Compound & Symmetry & System & Method & Magnetic moment per atom [μB/atom] \\
\hline
RuFe2Pt & P4/mmm & +1% biaxial strain in the (001) plane & GGA-PBE & 0.0 \\
Pd-Ni compound PdNi7 & P2/m, #10 & (001)-plane biaxial strain: +1.5% & GGA-PBEsol & 0.6 \\
Fe5B2Sn & I4/mcm, #140 & - & r²SCAN & 1.4 \\
Cs2Co3ZrF12 & R-3m & - & PBE+U & 0.2 \\